{"formula": "4H-SiC", "case": "Be_Si-Oᵢ pair, 4H polytype, charge -2, Cs symmetry, local vibrational mode: the 2nd highest of 5, mostly of atoms other than the defect's O and Be", "xc": "HSE06 at r2SCAN's lattice", "vibrational frequency in the harmonic approximation [cm⁻¹]": 1020}
{"formula": "Mo (110), bare", "case": "reaction EtI → I* + C2H5* (EtI = iodoethane), supercell area of 1.12 nm²", "xc": "r2SCAN+rVV10", "C–I separation at the saddle point for the bond that breaks [Å]": 2.59, "TS imaginary frequency (lower bound) [cm⁻¹]": 206}
{"formula": "hydroxylated m-ZrO₂(1̄11) with 4.5 × 10¹⁴ bridging OH/cm²", "case": "reaction MoCl5 → MoCl4* + Cl* at a full inhibitor layer of (dimethylamino)trimethylsilane (bound by SiMe3(NMe2) + H* → SiC3H9* + C2H7N; 3.0 per nm²), supercell area of 1.33 nm²", "xc": "HSE06-D3(BJ)//r2SCAN+rVV10", "remark": "not checked against measurements; from a constrained structure, not a true saddle; the top may be a constrained point on the way into the layer", "ΔE_TS (vs. separated reactants) [eV]": 0.22, "E_TS(inhibited) − E_TS(uninhibited), each at its best site [eV]": 3.64}
{"formula": "neutral He atom interacting with a neutral Bi atom in vacuum", "case": "lowest state found, impact parameter b = 0, vs. E_cm", "xc": "scalar-relativistic MP2", "remark": "not checked against measurements", "classical turning point at 300 eV [Å]": 0.500, "classical turning point at 1000 eV [Å]": 0.3156, "classical turning point at 3000 eV [Å]": 0.1904}